First-principles data

We ran LAK on Ti₂CAs (space group P6₃/mmc) and found that its E_form is -0.90 eV/atom.
When Y₃Co₂Ga (space group P4/mmm) is calculated with SevenNet-l3i5 (machine-learned potential), the E_form is -0.30 eV/atom.
When VAu₃ (space group I4/mmm) is calculated with PBEsol (remark: not the ground state), the E_form is 0.03 eV/atom.
We ran PBEsol on Ti₂WMoC₄ (space group P2/m) and found that its E_form is -0.53 eV/atom.